Calculated properties

Hf$_{6}$NbC$_{7}$ in R-3m, rhombohedral, $\mathrm{V_{Hf}}^{0}$ defect (site 3 of 3), 42 atoms/cell; hybrid DFT (HSE06); density of states within about 0.4 eV of the Fermi level: 0.268 states/eV per atom
MgHgS$_{2}$ in Pmn2$_{1}$, orthorhombic; DFT (PBEsol) (remark: doubtful); mean electronic relative permittivity: 6.513; long-wavelength refractive index (mean over directions): 2.552
LaTaN$_{2}$O in Pmc2$_{1}$, orthorhombic, $\mathrm{O_{i}}^{0}$ defect, 40 atoms/cell; hybrid DFT (HSE06); theoretical widest gap near the Fermi level: 1.966 eV; theoretical gap between filled and empty levels: 1.966 eV [experiment: undoped LaTaN2O (perovskite): optical gap 2.0 eV (powder, 298 K, diffuse reflectance onset)]
LaScZn2 in P4/mmm, (110) surface, 4.9 Å film; AM05; work function: 2.5 eV
InGa$_{5}$Se$_{5}$S in Cm, monoclinic; HSE06+D3; theoretical band gap: 1.9 eV
NbVO$_{5}$(0 1 0) in P2$_{1}$/m, monoclinic, film thickness 3.7 Å; DFT (PBEsol); theoretical smallest direct gap: 2.089 eV
Hf$_{3}$Nb$_{3}$B$_{4}$ in Amm2, orthorhombic; DFT (r2SCAN); density of states within about 0.4 eV of the Fermi level: 0.590 states/eV per atom; energy of mixing from Nb3B2 and Hf3B2 in the P4/mbm structure: -10.26 meV/atom
Zr4AgZn in P4/mmm, (110) surface, 9.2 Å film; hybrid DFT (HSE06) (remark: doubtful: it includes the strain energy of another functional's geometry); surface energy: 1.8 J/m²
NiSnSb in R-3m, rhombohedral; MACE-MPA-0 (machine-learned potential); bulk modulus: 84 GPa
Cd$_{2}$Hg$_{3}$ZnS$_{6}$ in P3m1, trigonal, $\mathrm{Cd_{Zn}}^{0}$ defect, supercell size: 48 atoms, reference: pure elements; DFT (PBEsol); defect formation energy: 0.1 eV
ScV2B6 in P6/mmm, (10-10) surface, 18.1 Å film; MVS; density of states within about 0.2 eV of the Fermi level: 0.269 states/eV per atom
LaCuZnGa$_{2}$ in I-4m2, tetragonal, $\mathrm{Co_{Cu}}$ defect, 1 out of 5; PET-OMat-S (machine-learned potential); substitution energy: 0.5 eV
LaPd$_{2}$GeSb in P4/nmm, tetragonal; mBEEF; density of states within about 0.2 eV of the Fermi level: 0.406 states/eV per atom
InScO$_{3}$ in R3m, rhombohedral; DFT (PBEsol); energy of formation: -2.6 eV per atom
TiAl(0001) in R-3m, rhombohedral, film thickness 9.1 Å; hybrid DFT (HSE06); theoretical band gap: 0.0 eV [experiment: bulk TiAl (phase not stated): band gap 0 eV (metallic, no gap)]
SrPd$_{6}$Sb$_{4}$ in P-6m2, hexagonal, $\mathrm{Pd_{Sb}}^{0}$ defect (9-fold site), 33 atoms/cell; LAK; density of states within about 0.4 eV of the Fermi level: 0.497 states/eV per atom
K$_{3}$Na$_{2}$I$_{5}$ in Immm, orthorhombic; hybrid DFT (HSE06); volume: 41 Å³ per atom
CoIrSb$_{2}$O$_{8}$ in P-1, triclinic; DFT (LDA) (remark: doubtful: it includes the strain energy of another functional's geometry); energy of formation: -1.3 eV per atom
YRhAu2 in I-4m2, (100) surface, 10.4 Å film; DFT (PBEsol); work function: 3.9 eV
Ti$_{2}$Mo$_{8}$Ge$_{3}$Si$_{3}$ in P1, triclinic, $\mathrm{V_{Ge}}^{0}$ defect (next to 2 Ge and 8 Mo), 32 atoms/cell; HSE12s; density of states within about 0.4 eV of the Fermi level: 0.421 states/eV per atom
LaMnAl11 in P-1; DFT (r2SCAN); lattice constant a: 5.210 Å; lattice constant b: 6.837 Å; lattice constant c: 7.103 Å
LiMgFeO$_{3}$ in C2, monoclinic; DFT (r2SCAN); lattice constant a: 5.038 Å; lattice constant b: 8.942 Å; lattice constant c: 2.961 Å
Cu$_{3}$Al in Pm-3n, cubic; OFR2; density of states within about 0.4 eV of the Fermi level: 0.278 states/eV per atom
RhPt2Zn, (100) film, about 8 Å thick ({110} on the underlying tetragonal axes), with Pd for the outermost Pt; DFT (PBEsol); work function: 4.9 eV